First-principles data

With r²SCAN, we obtain for tetragonal Be4Co3S7 in No. 119 a magnetic moment of 0.00 μB per atom.